DFT results

- barium calcium europium antimonide (BaCaEuSb$_2$) [Cmc2$_1$, orthorhombic]: r2SCAN+rVV10 net magnetization 1.40 μB per atom
- Sc$_2$Mn$_4$Si$_3$C$_3$ [C2/c, monoclinic]: DFT-r2SCAN net magnetization 0.00 μB per atom
- Sc-Nb-Mn compound ScNb$_2$Mn$_3$ [P4/mmm, tetragonal]: DFT-r2SCAN net magnetization 1.08 μB per atom
- GaCrRuO6 [P42nm]: r2SCAN+U net magnetization 0.00 μB per atom
- Y-Sc-Zr compound YSc$_{12}$Zr$_5$ [C2/m, monoclinic]: DFT-r2SCAN net magnetization 0.17 μB per atom
- iron rhenium fluoride (FeReF$_6$) [C2/m, monoclinic]: r2SCAN+U net magnetization 0.12 μB per atom
- Sc-Ag-Zn compound Sc$_8$Ag$_2$Zn [C2/m, monoclinic]: DFT-r2SCAN net magnetization 0.00 μB per atom
- strontium vanadium molybdenum oxide (Sr$_2$VMoO$_6$) [Fmm2, orthorhombic]: r2SCAN+U net magnetization 0.00 μB per atom
- Y-Co-Ni compound Y$_3$CoNi$_2$ [Pnma, orthorhombic]: DFT-r2SCAN net magnetization 0.00 μB per atom
- PbFe2I8 [C2/m]: r2SCAN+U+rVV10 net magnetization 0.00 μB per atom
- barium indium oxide (Ba$_9$In$_3$O$_2$) [P$\bar{3}$m1, trigonal]: DFT-r2SCAN net magnetization 0.16 μB per atom
- cesium copper uranium telluride (CsCuUTe$_3$) [Cmcm, orthorhombic]: r2SCAN+rVV10 net magnetization 0.00 μB per atom
- Nb3CrMn8 [Cm]: DFT-r2SCAN net magnetization 0.74 μB per atom
- AgMnP$_2$O$_7$ [P2$_1$/c, monoclinic]: r2SCAN+U net magnetization 0.36 μB per atom
- cesium plutonium fluoride (CsPu$_2$F$_8$) [C2/m, monoclinic]: DFT-r2SCAN net magnetization 0.00 μB per atom
- Li3Mn2(HP2O7)(P2O7) [P1]: r2SCAN+U net magnetization 0.00 μB per atom